Simulation summary

Compound & Space group & System & Theory & Remark & Surface energy σ [J/m²] & observed \\
\hline
LiBi4Nb3O14 & No. 15 & (10-1) surface & r²SCAN+rVV10 & - & 0.90 & - \\
Ti2Mo2C3 & C2/m & (201) surface & PBEsol & - & 2.65 & - \\
BeSnP2 & No. 122 & (110) surface & r2SCAN & - & 1.00 & - \\
NiMnFeO4 & Imma & (110) surface & r2SCAN & - & 1.19 & - \\
Dy2Tl & Pmmn & (100) surface & r2SCAN & - & 0.93 & - \\
Th2Hg3Sn3 & Pmmm & (010) surface & r2SCAN & - & 0.79 & - \\
Sc5AsTe5 & No. 12 & (101) surface & r2SCAN & - & 0.45 & - \\
TiFe7 & No. 229 & (321) surface & r2SCAN & - & 2.55 & - \\
hexagonal magnesium boronitride & - & (20-21) surface & r2SCAN & may be polar & 1.37 & - \\
MnCoP & No. 62 & (100) surface & r2SCAN & - & 1.97 & - \\
SrNiIn4 & No. 63 & (010) surface, nonmagnetic calculation & r2SCAN & - & 0.78 & - \\
Ca2FeCrO5 & No. 62 & (100) surface & r²SCAN+U & - & 1.34 & - \\
Yb3Sn5 & No. 63 & (112) surface & r2SCAN & - & 0.68 & - \\
Y5Ga2O2 & No. 74 & (141) surface & r2SCAN & - & 1.12 & - \\
RbAu3Cd5 & No. 63 & (131) surface & r2SCAN & - & 0.55 & - \\
TlIn3Se4 & I422 & (110) surface & r²SCAN+rVV10 & may be polar & 0.65 & - \\
Zn2Fe3CrO8 & No. 166 & (02-21) surface & r²SCAN+U & - & 1.64 & - \\
Sr3Ag6Cd5 & Immm & (010) surface & r2SCAN & - & 0.72 & - \\
Bi2O2(SO3) & No. 1 & (10-1) surface & r2SCAN & - & 0.36 & - \\
wurtzite InP & P63mc & (10-13) surface & r2SCAN & - & 0.80 & InP (F-43m): surface energy 0.86 J/m² ((110) face, fracture surface energy) \\
Sn3Te2Se & No. 164 & (10-12) surface & r2SCAN & - & 0.19 & - \\
InGeTe & No. 166 & (0001) surface & r2SCAN & - & 0.03 & - \\
half-Heusler ScAuSn & - & (331) surface & r2SCAN & may be polar & 1.45 & - \\
LaNi3In6 & No. 59 & (131) surface, nonmagnetic calculation & r2SCAN & - & 1.04 & - \\
Pd3Bi2S2 & I213 & (100) surface & r2SCAN & - & 0.64 & - \\
Y5Co19P12 & No. 189 & (11-20) surface & r2SCAN & - & 1.97 & - \\
Ti3Nb2Mo & No. 12 & (001) surface & r2SCAN & - & 2.17 & - \\
hexagonal dinickel silicide & - & (11-20) surface, nonmagnetic calculation & r2SCAN & - & 1.83 & - \\
AuPb & No. 194 & (10-11) surface & r2SCAN & - & 0.54 & - \\
Hf8C3N2 & C2/m & (110) surface & r2SCAN & - & 2.35 & - \\
BaPd2Sb2 & No. 129 & (100) surface & r2SCAN & - & 0.66 & - \\
Bi6ZrO12 & No. 148 & (10-10) surface & r2SCAN & - & 0.24 & - \\